Relaxed structures from a DFT study of an adatom of In on free-standing monolayer 1T-ZrS2

They can include metastable forms and reference structures, such as a clean host or a free molecule. Learned potentials proposed many of the starting structures, and made any amorphous part.

A slab (InS72Zr36, charge +2, net moment 1 μB), relaxed in HSE06:
109
Lattice="22.0655 0 0 -11.0328 19.1093 0 0 0 19" pbc="T T F"
S 20.225 1.064 6.93
S 1.855 1.087 6.968
S 5.524 1.08 7.001
S 9.198 1.078 7.012
S 12.87 1.079 7.014
S 16.532 1.087 6.981
S 18.359 4.25 6.985
S 0.026 4.25 6.979
S 3.69 4.255 7.023
S 7.36 4.256 7.041
S 11.035 4.255 7.046
S 14.701 4.252 7.033
S -1.84 7.422 6.994
S 1.854 7.426 7.014
S 5.526 7.427 7.043
S 12.866 7.424 7.045
S 16.535 7.422 7.016
S -3.683 10.606 6.986
S 0.008 10.607 6.989
S 3.691 10.606 7.015
S 7.363 10.607 7.04
S 11.027 10.606 7.038
S 14.699 10.603 7.009
S -5.522 13.794 6.976
S -1.836 13.799 6.974
S 1.849 13.796 6.986
S 5.527 13.788 7.006
S 9.193 13.787 7.017
S 12.86 13.787 6.998
S -7.36 16.988 6.973
S -3.675 16.996 6.977
S 0.005 16.997 6.984
S 3.684 16.991 6.987
S 7.366 16.961 6.972
S 11.02 16.959 6.966
S 9.196 7.429 7.058
Zr -1.838 3.209 8.33
Zr -11.011 19.095 8.313
Zr 7.335 19.095 8.323
Zr 1.875 3.206 8.426
Zr 16.517 3.204 8.439
Zr -3.68 6.385 8.434
Zr 0.004 6.385 8.428
Zr -5.516 9.559 8.433
Zr -1.838 9.561 8.416
Zr 1.84 9.56 8.437
Zr -7.35 12.736 8.421
Zr -3.675 12.74 8.405
Zr -0.001 12.74 8.411
Zr 3.674 12.736 8.433
Zr -9.182 15.914 8.408
Zr -5.51 15.921 8.397
Zr -1.838 15.922 8.404
Zr 1.834 15.92 8.41
Zr 5.505 15.914 8.418
Zr 9.194 15.883 8.423
Zr -7.34 19.105 8.408
Zr -3.672 19.107 8.426
Zr -0.004 19.107 8.434
Zr 3.663 19.105 8.426
Zr 5.532 3.185 8.465
Zr 9.195 3.187 8.47
Zr 12.858 3.185 8.478
Zr 3.686 6.383 8.473
Zr 7.358 6.372 8.492
Zr 11.03 6.372 8.494
Zr 14.704 6.382 8.478
Zr 5.518 9.554 8.47
Zr 9.194 9.551 8.49
Zr 12.871 9.553 8.467
Zr 7.347 12.726 8.465
Zr 11.041 12.726 8.46
S -0.03 2.1 9.835
S 18.422 2.102 9.843
S -1.838 5.276 9.84
S -1.841 11.682 9.845
S -7.353 14.874 9.844
S -3.68 14.865 9.837
S -0.002 14.865 9.843
S -5.526 18.041 9.846
S -9.22 18.063 9.819
S 5.545 18.062 9.832
S 9.197 18.086 9.831
S 3.663 2.109 9.868
S 7.352 2.107 9.889
S 11.032 2.108 9.896
S 14.725 2.112 9.882
S 1.824 5.298 9.877
S 5.508 5.301 9.908
S 9.193 5.3 9.919
S 12.879 5.304 9.915
S 16.564 5.301 9.885
S -3.67 8.494 9.863
S -0.009 8.491 9.862
S 3.665 8.5 9.895
S 7.349 8.498 9.918
S 11.04 8.5 9.918
S 14.723 8.504 9.895
S -5.51 11.687 9.855
S 1.83 11.685 9.862
S 5.506 11.689 9.891
S 9.196 11.692 9.903
S 12.884 11.691 9.885
S 3.677 14.873 9.856
S 7.355 14.882 9.87
S 11.037 14.882 9.865
S -1.842 18.037 9.857
S 1.845 18.041 9.859
In 20.238 1.059 12.07

A slab (InS72Zr36, charge +1), relaxed in HSE06:
109
Lattice="22.0655 0 0 -11.0328 19.1093 0 0 0 19" pbc="T T F"
S 1.888 1.089 6.964
S 20.177 1.09 6.965
S -0.001 4.25 7.05
S 11.033 16.929 6.965
S 7.352 16.984 7.05
S 5.547 1.085 7.082
S 9.201 1.078 7.13
S 12.864 1.078 7.129
S 16.518 1.085 7.082
S 3.713 4.261 7.081
S 7.371 4.255 7.142
S 14.694 4.255 7.142
S 18.352 4.261 7.082
S -1.852 7.432 7.091
S 1.851 7.432 7.091
S 5.534 7.429 7.129
S 16.531 7.429 7.129
S -3.689 10.61 7.108
S -0.001 10.615 7.096
S 3.688 10.61 7.107
S 7.366 10.602 7.129
S 11.032 10.598 7.143
S 14.699 10.602 7.13
S -5.522 13.789 7.092
S -1.841 13.802 7.097
S 1.839 13.802 7.096
S 5.521 13.789 7.091
S 9.199 13.762 7.081
S 12.866 13.762 7.083
S -7.352 16.984 7.051
S -3.671 16.996 7.092
S -0.001 16.998 7.108
S 3.67 16.996 7.091
S 11.032 4.255 7.162
S 9.201 7.427 7.162
S 12.863 7.427 7.162
Zr 0 -0.001 8.209
Zr 3.713 0.011 8.445
Zr 18.352 0.011 8.445
Zr 1.866 3.209 8.444
Zr 20.199 3.21 8.446
Zr 9.186 15.887 8.445
Zr 12.879 15.887 8.446
Zr 7.37 -0.001 8.54
Zr 14.695 -0.002 8.539
Zr -3.684 6.383 8.54
Zr 0 6.38 8.498
Zr 3.683 6.383 8.539
Zr -1.838 9.558 8.527
Zr 1.837 9.559 8.527
Zr -7.347 12.727 8.541
Zr -3.674 12.738 8.528
Zr 0 12.739 8.528
Zr 3.673 12.738 8.526
Zr 7.346 12.727 8.539
Zr -5.508 15.919 8.499
Zr -1.836 15.922 8.528
Zr 1.835 15.921 8.527
Zr 5.507 15.919 8.497
Zr 11.032 0 8.557
Zr 5.534 3.195 8.553
Zr 9.199 3.188 8.587
Zr 12.866 3.188 8.587
Zr 16.531 3.195 8.553
Zr 7.36 6.373 8.587
Zr 11.032 6.37 8.608
Zr 14.705 6.373 8.587
Zr 9.193 9.548 8.587
Zr 12.871 9.548 8.587
Zr -5.517 9.554 8.557
Zr 5.516 9.554 8.556
Zr 11.032 12.718 8.554
S 0 2.052 9.843
S -9.256 18.083 9.843
S 9.255 18.083 9.843
S 3.641 2.103 9.917
S 18.424 2.102 9.918
S -1.826 5.275 9.929
S 1.826 5.275 9.928
S -7.378 14.89 9.929
S 7.377 14.891 9.928
S 11.032 14.904 9.918
S -5.552 18.053 9.929
S 5.551 18.053 9.928
S 7.339 2.111 9.992
S 11.032 2.111 10.011
S 14.726 2.111 9.992
S 5.497 5.3 9.992
S 9.186 5.304 10.028
S 12.879 5.303 10.028
S 16.567 5.3 9.992
S -3.667 8.489 9.976
S 0 8.477 9.951
S 3.666 8.489 9.975
S 7.344 8.499 10.011
S 11.032 8.501 10.028
S 14.721 8.499 10.012
S -5.514 11.689 9.977
S -1.839 11.678 9.962
S 1.838 11.678 9.961
S 5.513 11.69 9.975
S 9.19 11.698 9.992
S 12.873 11.697 9.993
S -3.691 14.87 9.952
S 0 14.862 9.961
S 3.69 14.87 9.951
S -1.848 18.04 9.976
S 1.847 18.039 9.976
In 0 -0.001 12.036

A slab (InS72Zr36, charge -1, net moment 2 μB), relaxed in HSE06:
109
Lattice="22.0655 0 0 -11.0328 19.1093 0 0 0 19" pbc="T T F"
S 1.886 1.089 7.013
S 20.172 1.095 7.027
S 11.034 16.921 7.029
S 5.538 1.078 7.123
S 16.523 1.081 7.135
S -0.004 4.253 7.112
S 3.703 4.257 7.122
S 18.354 4.259 7.134
S -1.853 7.432 7.149
S 1.846 7.434 7.146
S 9.198 13.769 7.137
S 12.866 13.766 7.135
S -7.352 16.978 7.114
S -3.672 16.991 7.148
S 7.346 16.98 7.132
S 9.199 1.071 7.173
S 12.867 1.072 7.183
S 7.365 4.252 7.18
S 11.032 4.251 7.196
S 14.696 4.252 7.191
S 5.527 7.431 7.172
S 9.198 7.429 7.196
S 12.865 7.428 7.2
S 16.533 7.429 7.18
S -3.688 10.611 7.169
S -0.001 10.616 7.163
S 3.684 10.614 7.172
S 7.362 10.608 7.183
S 11.031 10.602 7.192
S 14.7 10.604 7.181
S -5.523 13.789 7.151
S -1.84 13.801 7.164
S 1.84 13.802 7.169
S 5.52 13.793 7.164
S 0.001 16.993 7.173
S 3.672 16.993 7.164
Zr 11.027 19.106 8.293
Zr 3.688 0.014 8.514
Zr 18.364 0.013 8.528
Zr 1.857 3.187 8.514
Zr 20.203 3.193 8.519
Zr 9.193 15.897 8.53
Zr 12.866 15.899 8.521
Zr 7.348 0.005 8.594
Zr 11.029 0.004 8.616
Zr 14.708 0.002 8.612
Zr 5.514 3.183 8.596
Zr 9.187 3.182 8.623
Zr 12.867 3.182 8.63
Zr 16.54 3.184 8.612
Zr 0.003 6.361 8.563
Zr 3.679 6.362 8.593
Zr 7.349 6.364 8.623
Zr 11.024 6.365 8.641
Zr 14.703 6.364 8.631
Zr 18.383 6.367 8.598
Zr -1.839 9.55 8.592
Zr 1.841 9.547 8.596
Zr 5.518 9.549 8.615
Zr 9.189 9.552 8.631
Zr 12.864 9.551 8.632
Zr 16.543 9.551 8.612
Zr -3.682 12.742 8.593
Zr 0.001 12.74 8.6
Zr 3.682 12.738 8.605
Zr 7.356 12.736 8.612
Zr 11.028 12.732 8.613
Zr 14.706 12.737 8.6
Zr -5.523 15.931 8.565
Zr -1.844 15.931 8.598
Zr 1.839 15.929 8.606
Zr 5.516 15.925 8.587
S -0.004 2.051 9.933
S -9.258 18.081 9.934
S 9.254 18.083 9.945
S 3.641 2.102 9.987
S 7.335 2.112 10.048
S 18.418 2.104 9.996
S -1.831 5.275 10.001
S 1.824 5.273 10
S 5.497 5.297 10.048
S -3.673 8.487 10.037
S -0.004 8.475 10.017
S 3.665 8.483 10.038
S -5.519 11.685 10.038
S -1.844 11.674 10.03
S 1.835 11.673 10.035
S -7.38 14.886 10.003
S -3.695 14.868 10.019
S -0.006 14.862 10.035
S 3.685 14.867 10.034
S 7.375 14.886 10.017
S 11.031 14.898 9.998
S -1.853 18.042 10.04
S -5.555 18.052 10.001
S 5.547 18.053 10.016
S 11.026 2.113 10.061
S 14.719 2.115 10.061
S 9.182 5.301 10.071
S 12.872 5.303 10.074
S 16.56 5.3 10.055
S 7.342 8.493 10.061
S 11.029 8.496 10.074
S 14.715 8.496 10.06
S 5.513 11.682 10.05
S 9.19 11.689 10.061
S 12.87 11.691 10.056
S 1.841 18.042 10.05
In 11.026 19.106 11.987

A slab (InS72Zr36, charge +2, net moment 1 μB), relaxed in rev-vdW-DF2:
109
Lattice="21.9866 0 0 -10.9933 19.041 0 0 0 19" pbc="T T F"
S 20.156 1.056 6.923
S 1.859 1.075 6.97
S 5.51 1.073 7.028
S 9.162 1.073 7.042
S 12.814 1.074 7.027
S 16.466 1.076 6.97
S 0.03 4.241 6.969
S 3.69 4.243 7.031
S 14.635 4.244 7.031
S 18.295 4.242 6.97
S -1.831 7.406 6.999
S 1.854 7.405 7.023
S 16.47 7.406 7.025
S -3.672 10.576 7.015
S 0.009 10.576 7.013
S 3.68 10.57 7.036
S 14.645 10.57 7.039
S -5.502 13.747 7.017
S 1.839 13.747 7.014
S 5.507 13.733 7.024
S 9.163 13.723 7.03
S 12.818 13.733 7.027
S -1.832 13.752 7.013
S -7.325 16.923 7.002
S -3.662 16.933 7.018
S -0.001 16.933 7.017
S 3.664 16.924 7.001
S 7.334 16.893 6.969
S 10.991 16.893 6.97
S 7.336 4.241 7.066
S 10.988 4.241 7.066
S 5.511 7.403 7.062
S 9.162 7.404 7.081
S 12.814 7.404 7.064
S 7.338 10.567 7.062
S 10.988 10.567 7.064
Zr -1.831 3.197 8.331
Zr -10.969 19.026 8.33
Zr 7.308 19.027 8.331
Zr 1.869 3.192 8.435
Zr 16.457 3.193 8.435
Zr -3.667 6.36 8.447
Zr 0.005 6.36 8.447
Zr 9.162 15.826 8.434
Zr -9.148 15.856 8.45
Zr 5.486 15.857 8.448
Zr 3.65 19.036 8.449
Zr 5.513 3.173 8.508
Zr 9.162 3.175 8.517
Zr 12.812 3.174 8.507
Zr 7.333 6.349 8.535
Zr 10.991 6.349 8.535
Zr 3.673 6.359 8.503
Zr 14.651 6.359 8.505
Zr -5.496 9.524 8.478
Zr -1.831 9.525 8.454
Zr 1.834 9.525 8.475
Zr 5.499 9.519 8.512
Zr 9.162 9.517 8.534
Zr 12.825 9.52 8.515
Zr -7.323 12.69 8.479
Zr -3.661 12.693 8.465
Zr 0 12.693 8.463
Zr 3.661 12.691 8.475
Zr 7.322 12.681 8.505
Zr 11.002 12.681 8.507
Zr -5.488 15.863 8.46
Zr -1.83 15.865 8.467
Zr 1.827 15.863 8.457
Zr -7.312 19.035 8.45
Zr -3.658 19.038 8.481
Zr -0.004 19.038 8.481
S -0.027 2.098 9.861
S 3.64 2.106 9.918
S 14.685 2.106 9.918
S 18.353 2.097 9.862
S -1.831 5.249 9.871
S 1.813 5.272 9.915
S 16.512 5.272 9.916
S -3.654 8.451 9.915
S -0.007 8.451 9.914
S -5.49 11.638 9.929
S -1.83 11.631 9.916
S 1.829 11.638 9.926
S -7.334 14.821 9.918
S -3.666 14.81 9.919
S 0.005 14.809 9.917
S 3.671 14.821 9.915
S 7.335 14.834 9.916
S 10.989 14.835 9.918
S -9.195 18.002 9.873
S -5.51 17.981 9.919
S -1.831 17.976 9.931
S 1.848 17.98 9.917
S 5.533 18.002 9.872
S 9.163 18.015 9.861
S 7.325 2.102 9.957
S 11 2.102 9.957
S 5.485 5.283 9.966
S 9.162 5.281 9.983
S 12.839 5.282 9.967
S 3.651 8.464 9.952
S 7.322 8.467 9.981
S 11.001 8.466 9.982
S 14.673 8.464 9.954
S 5.489 11.646 9.953
S 9.162 11.649 9.966
S 12.835 11.646 9.955
In 20.157 1.055 12.077

A slab (InS72Zr36, charge +1), relaxed in rev-vdW-DF2:
109
Lattice="21.9866 0 0 -10.9933 19.041 0 0 0 19" pbc="T T F"
S 1.864 1.077 7.029
S 16.458 1.077 7.029
S 20.154 1.057 6.974
S 0.033 4.248 7.028
S 18.289 4.248 7.029
S 7.33 16.888 7.029
S 10.991 16.888 7.03
S 5.511 1.075 7.099
S 9.161 1.075 7.116
S 12.811 1.075 7.099
S 3.693 4.247 7.1
S 7.335 4.244 7.142
S 10.987 4.243 7.141
S 14.627 4.248 7.1
S -1.833 7.409 7.069
S 1.854 7.407 7.097
S 5.51 7.403 7.141
S 12.811 7.404 7.14
S 16.467 7.408 7.097
S -3.673 10.577 7.089
S 0.007 10.577 7.088
S 3.679 10.569 7.112
S 7.336 10.566 7.141
S 10.985 10.567 7.141
S 14.642 10.57 7.114
S -5.502 13.746 7.091
S 1.837 13.746 7.089
S 5.506 13.73 7.097
S 9.161 13.718 7.101
S 12.816 13.73 7.099
S -1.833 13.752 7.09
S -7.325 16.922 7.072
S -3.663 16.932 7.092
S -0.004 16.933 7.091
S 3.66 16.923 7.071
S 9.16 7.404 7.16
Zr -1.831 3.202 8.378
Zr -10.969 19.025 8.378
Zr 7.304 19.024 8.377
Zr 1.871 3.197 8.493
Zr 16.452 3.194 8.492
Zr -3.668 6.363 8.516
Zr 0.003 6.365 8.516
Zr -5.498 9.525 8.55
Zr -1.833 9.528 8.527
Zr 1.833 9.526 8.548
Zr -3.663 12.695 8.541
Zr -0.002 12.695 8.539
Zr 3.66 12.691 8.548
Zr 9.16 15.819 8.493
Zr -9.149 15.855 8.519
Zr -5.492 15.864 8.532
Zr -1.833 15.866 8.542
Zr 1.825 15.864 8.529
Zr 5.483 15.856 8.517
Zr -7.314 19.035 8.518
Zr 3.647 19.036 8.518
Zr 5.512 3.173 8.582
Zr 9.161 3.176 8.591
Zr 12.81 3.173 8.582
Zr 7.332 6.348 8.614
Zr 10.99 6.348 8.612
Zr 3.673 6.361 8.581
Zr 14.65 6.359 8.58
Zr 5.499 9.518 8.589
Zr 9.161 9.516 8.613
Zr 12.823 9.517 8.589
Zr -7.325 12.69 8.551
Zr 7.319 12.679 8.582
Zr 11.002 12.678 8.583
Zr -3.661 19.039 8.552
Zr -0.006 19.039 8.552
S -0.03 2.099 9.911
S 18.351 2.099 9.909
S -1.833 5.241 9.931
S -9.204 18.007 9.932
S 5.539 18.006 9.931
S 9.161 18.018 9.911
S 3.634 2.107 9.983
S 7.322 2.102 10.029
S 10.999 2.101 10.029
S 14.688 2.107 9.983
S 1.809 5.267 9.982
S 5.482 5.281 10.041
S 12.839 5.281 10.04
S 16.512 5.267 9.981
S -3.656 8.449 9.985
S -0.009 8.449 9.985
S 3.648 8.465 10.027
S 14.672 8.464 10.027
S -5.492 11.638 10.001
S -1.832 11.631 9.989
S 1.828 11.638 9.999
S 5.486 11.648 10.027
S 12.834 11.647 10.029
S 9.16 11.652 10.041
S -7.337 14.823 9.988
S -3.669 14.811 9.992
S 0.004 14.811 9.991
S 3.672 14.823 9.985
S 7.336 14.839 9.982
S 10.985 14.84 9.983
S -5.514 17.982 9.988
S -1.833 17.977 10.003
S 1.849 17.981 9.987
S 9.161 5.28 10.059
S 7.32 8.467 10.059
S 11.001 8.467 10.058
In 20.151 1.057 12.026

A slab (InS72Zr36, net moment 1 μB), relaxed in rev-vdW-DF2:
109
Lattice="21.9866 0 0 -10.9933 19.041 0 0 0 19" pbc="T T F"
S 20.155 1.054 7.01
S 18.293 4.25 7.049
S 1.865 1.073 7.06
S 5.512 1.07 7.13
S 9.161 1.07 7.147
S 12.809 1.07 7.128
S 16.458 1.072 7.054
S 3.692 4.245 7.116
S 14.628 4.248 7.116
S 0.032 4.25 7.055
S -1.832 7.413 7.104
S 1.852 7.412 7.127
S 16.471 7.411 7.128
S -3.67 10.58 7.129
S 0.006 10.58 7.128
S 3.676 10.571 7.145
S 14.647 10.572 7.143
S -5.498 13.746 7.131
S 1.834 13.745 7.13
S 5.499 13.731 7.127
S 9.162 13.72 7.119
S 12.822 13.732 7.129
S -1.832 13.751 7.136
S -7.322 16.921 7.106
S -3.661 16.929 7.129
S -0.004 16.929 7.13
S 3.657 16.921 7.101
S 7.328 16.89 7.055
S 10.994 16.891 7.055
S 7.337 4.241 7.161
S 10.985 4.24 7.159
S 5.511 7.406 7.161
S 9.16 7.404 7.179
S 12.813 7.406 7.161
S 7.334 10.565 7.158
S 10.988 10.566 7.16
Zr -1.832 3.202 8.41
Zr -10.968 19.026 8.418
Zr 7.304 19.026 8.417
Zr 1.874 3.197 8.521
Zr 16.45 3.196 8.512
Zr 0.004 6.361 8.549
Zr 9.162 15.821 8.52
Zr 5.488 15.857 8.549
Zr 3.65 19.038 8.55
Zr 5.513 3.173 8.604
Zr 9.162 3.176 8.618
Zr 12.811 3.173 8.604
Zr 7.333 6.349 8.632
Zr 10.991 6.349 8.631
Zr -3.668 6.36 8.55
Zr 3.673 6.361 8.602
Zr 14.651 6.36 8.603
Zr -5.497 9.524 8.588
Zr -1.832 9.525 8.572
Zr 1.833 9.525 8.588
Zr 5.499 9.52 8.618
Zr 9.162 9.518 8.633
Zr 12.825 9.519 8.618
Zr -7.325 12.69 8.588
Zr -3.663 12.694 8.587
Zr -0.001 12.694 8.588
Zr 3.661 12.691 8.588
Zr 7.321 12.681 8.601
Zr 11.002 12.68 8.603
Zr -9.151 15.857 8.552
Zr -5.492 15.864 8.575
Zr -1.832 15.866 8.587
Zr 1.829 15.865 8.572
Zr -7.315 19.037 8.553
Zr -3.66 19.039 8.589
Zr -0.004 19.039 8.589
S -0.028 2.102 9.949
S 18.347 2.102 9.943
S 9.16 18.013 9.947
S 3.638 2.112 10.016
S 14.689 2.112 10.014
S -1.831 5.242 9.965
S 1.815 5.269 10.013
S 16.508 5.266 10.011
S -3.657 8.445 10.029
S -0.006 8.445 10.028
S -5.494 11.637 10.043
S -1.832 11.63 10.038
S 1.832 11.637 10.043
S -7.34 14.824 10.031
S -3.669 14.812 10.04
S 0.006 14.813 10.04
S 3.677 14.824 10.027
S 7.339 14.835 10.015
S 10.983 14.835 10.016
S -9.201 18.007 9.97
S -5.514 17.986 10.028
S -1.831 17.982 10.044
S 1.851 17.986 10.027
S 5.538 18.007 9.966
S 7.321 2.107 10.064
S 11.002 2.107 10.061
S 5.484 5.283 10.063
S 9.162 5.284 10.083
S 12.838 5.282 10.063
S 3.653 8.459 10.063
S 7.324 8.466 10.085
S 10.999 8.465 10.086
S 14.67 8.46 10.061
S 5.494 11.649 10.059
S 12.83 11.648 10.06
S 9.161 11.651 10.062
In 20.151 1.056 11.99

A slab (InS72Zr36, charge -1, net moment 2 μB), relaxed in rev-vdW-DF2:
109
Lattice="21.9866 0 0 -10.9933 19.041 0 0 0 19" pbc="T T F"
S 1.882 1.087 7.009
S 20.104 1.089 7.009
S 10.994 16.865 7.011
S 5.529 1.08 7.123
S 16.457 1.082 7.123
S -0.001 4.242 7.104
S 3.7 4.248 7.123
S 18.284 4.249 7.124
S -1.845 7.41 7.142
S 1.843 7.41 7.141
S -5.499 13.739 7.143
S 5.499 13.74 7.143
S 9.166 13.711 7.124
S 12.822 13.711 7.126
S -7.32 16.919 7.105
S -3.655 16.932 7.142
S 3.655 16.933 7.143
S 7.32 16.92 7.105
S 9.169 1.071 7.173
S 12.818 1.072 7.174
S 7.344 4.24 7.188
S 10.993 4.239 7.199
S 14.643 4.24 7.189
S 5.512 7.405 7.172
S 9.168 7.401 7.199
S 12.82 7.402 7.2
S 16.473 7.405 7.174
S -3.673 10.574 7.165
S -0.001 10.578 7.152
S 3.672 10.574 7.163
S 7.338 10.565 7.174
S 10.994 10.561 7.19
S 14.649 10.565 7.175
S -1.833 13.751 7.153
S 1.832 13.752 7.152
S 0 16.934 7.164
Zr 21.985 -0.001 8.282
Zr 3.696 0.013 8.518
Zr 18.289 0.014 8.517
Zr 1.86 3.194 8.518
Zr 20.126 3.196 8.518
Zr 9.156 15.831 8.519
Zr 12.831 15.831 8.521
Zr 7.338 0 8.614
Zr 10.993 0.002 8.63
Zr 14.648 0 8.615
Zr 5.508 3.18 8.623
Zr 16.477 3.181 8.625
Zr -3.67 6.356 8.614
Zr 0 6.354 8.577
Zr 3.669 6.355 8.613
Zr -1.833 9.522 8.607
Zr 1.832 9.522 8.606
Zr 5.498 9.519 8.629
Zr 16.488 9.519 8.631
Zr -7.323 12.685 8.616
Zr -3.664 12.693 8.608
Zr 0 12.694 8.611
Zr 3.663 12.693 8.607
Zr 7.324 12.685 8.615
Zr 10.993 12.679 8.627
Zr -5.491 15.864 8.579
Zr -1.832 15.867 8.608
Zr 1.83 15.867 8.608
Zr 5.49 15.864 8.579
Zr 9.164 3.175 8.651
Zr 12.821 3.175 8.652
Zr 7.332 6.348 8.651
Zr 10.992 6.346 8.671
Zr 14.653 6.348 8.653
Zr 9.161 9.516 8.652
Zr 12.825 9.516 8.653
S -0.001 2.051 9.941
S -9.217 18.015 9.942
S 9.217 18.016 9.942
S 3.629 2.095 10.013
S 18.357 2.095 10.013
S -1.82 5.254 10.031
S 1.82 5.254 10.03
S -7.353 14.838 10.033
S 7.353 14.838 10.032
S 10.993 14.85 10.015
S -5.534 17.99 10.032
S 5.534 17.991 10.031
S 7.314 2.106 10.089
S 10.993 2.106 10.1
S 14.672 2.106 10.09
S 5.48 5.281 10.088
S 9.153 5.285 10.118
S 12.832 5.285 10.119
S 16.506 5.281 10.09
S 0 8.447 10.052
S -3.656 8.459 10.078
S 3.655 8.458 10.076
S 7.319 8.467 10.1
S 10.993 8.47 10.119
S 14.667 8.467 10.102
S -5.496 11.645 10.079
S -1.834 11.635 10.068
S 1.833 11.635 10.067
S 5.495 11.645 10.077
S 9.159 11.653 10.091
S 12.826 11.653 10.092
S -3.678 14.817 10.054
S 0 14.811 10.068
S 3.677 14.817 10.053
S -1.84 17.977 10.077
S 1.84 17.977 10.077
In -0.002 -0.001 11.991
